## wurtzite ZnO (P63mc), (10-10) surface, 11.4 Å film
DFT-PBE results
nearest-neighbor distance averaged over all atoms: 1.941 Å
slab thickness d between the centres of the outermost atoms: 9.445 Å
minimum nearest-neighbour distance: 1.863 Å

## 2H-SnS2
PBE+D3(BJ) results
cell volume per atom: 22.5 Å³/atom

## MoNbSe4 (Pmma), two-dimensional (2D) nanosheet, 1 layer
PET-MAD-S 1.6 (machine-learned potential) results
remark: doubtful: it includes the strain energy of another functional's geometry
heat of formation: -0.85 eV atom⁻¹

## BaPbNb2O6 (Fm-3m), neutral H interstitial, 30-atom cell
DFT-PBE results
average DOS within approximately ±0.4 eV of the Fermi level: 0.257 states/eV per atom